Calculated properties

Pt5FeSb [P4/mmm] was studied in r²SCAN, where its density of electronic states at εF equals 0.31 per eV per atom.
YRh3H6 [R32] was studied in r²SCAN, where its density of electronic states at εF equals 0.25 per eV per atom.